First-principles data

With r²SCAN, we obtain for Au2BiIn3Pd10 in Pmmm, no. 47 an energy of formation of -0.41 eV per atom.
Calculations on YAg2In in Fm-3m with GGA-PBEsol yield an energy of formation of -0.42 eV per atom.
With SevenNet-l3i5 (machine-learned potential), we obtain for Cu6Ni5Rh in P2/m, no. 10 an energy of formation of 0.03 eV per atom.
With PET-MAD-S 1.6+D3(BJ) (machine-learned potential), we obtain for Cd2Zn2Te3S in Cm an energy of formation of -0.59 eV per atom.
With GGA-PBEsol, we obtain for HfIr2Si4TiY4 in I-42m, no. 121 an energy of formation of -0.89 eV per atom.
With r²SCAN, we obtain for CrN5Ti2Zr2 in I4/mmm, no. 139 an energy of formation of -1.65 eV per atom.
Calculations on AlCu5Zn2 in I4/mmm, no. 139 with PET-MAD-S 1.6 (machine-learned potential) yield an energy of formation of -0.15 eV per atom.
With HSE, we obtain for Cr2Rh3Zn in P4/mmm (remark: doubtful: it includes the strain energy of another functional's geometry) an energy of formation of -0.24 eV per atom.
Calculations on BaO in P42/mnm, no. 136 with MACE-MPA-0 (machine-learned potential) yield an energy of formation of -2.57 eV per atom. Experimentally, BaO (rock-salt, Fm-3m) has a formation enthalpy of -133.4 kcal/mol (298 K).
Calculations on Y4BiTe3 in Cmmm with HSE yield an energy of formation of -1.44 eV per atom.
With GGA-PBEsol, we obtain for ScPdIn2 in Cmcm an energy of formation of -0.60 eV per atom.
Calculations on BCPdY in P4/nmm, no. 129 with HSE (remark: doubtful: it includes the strain energy of another functional's geometry) yield an energy of formation of -0.64 eV per atom.
With SCAN+rVV10, we obtain for HgS2SeZn2 in P3m1, no. 156 (remark: doubtful: it includes the strain energy of another functional's geometry) an energy of formation of -0.61 eV per atom.
With SevenNet-l3i5 (machine-learned potential), we obtain for As2La3SSc3 in Cm, no. 8 an energy of formation of -1.07 eV per atom.
Calculations on MoRe2Ti5 in Pmm2, no. 25 with HSE yield an energy of formation of -0.21 eV per atom.
Calculations on orthorhombic GaLaO3 in Pnma, no. 62 with HSE yield an energy of formation of -2.80 eV per atom.